Simulation summary

Within r²SCAN+D3(BJ), the (001) surface plane of VTi4N4 [I4/m] (6.3 Å thick film) is found to have a density of states within about 0.2 eV of the Fermi level of 0.404 states/eV per atom, a spin polarisation near the Fermi level of 13.46 % and a largest spin moment on one atom of 1.391 μB. The (0001) surface of CrRh2 [P63/mmc] (6.4 Å film) was studied in DFT-LDA, where its density of states within about 0.2 eV of the Fermi level equals 0.712 states/eV per atom. CoNbGe2 [P4/nmm] was studied in BEEF-vdW, where its density of states within about 0.2 eV of the Fermi level equals 0.553 states/eV per atom. Within hybrid DFT (HSE06), Zn5Cu4Pd [P4/mmm] is found to have a density of states within about 0.2 eV of the Fermi level of 0.236 states/eV per atom. The (110) surface plane of In4IrSc5 [P4/mmm] (6.7 Å thick film) was studied in DFT (r2SCAN) (remark: doubtful), where its density of states within about 0.2 eV of the Fermi level equals 0.875 states/eV per atom. The (010) surface of Ba3Ge4 [Immm] (10.0 Å film) was studied in DFT (r2SCAN), where its density of states within about 0.2 eV of the Fermi level equals 0.463 states/eV per atom. Within DFT (PBEsol), Mo3W4 [R3m] is found to have a density of states within about 0.2 eV of the Fermi level of 0.511 states/eV per atom, a shear modulus (Hill average) of 146.3 GPa, a Young's modulus (Hill average) of 378.6 GPa, an elastic constant C11 of 493.4 GPa, an elastic constant C12 of 202.9 GPa and an elastic constant C13 of 218.2 GPa. Within DFT (PBEsol), MoPAs [Cmc21] is found to have a density of states within about 0.2 eV of the Fermi level of 0.174 states/eV per atom.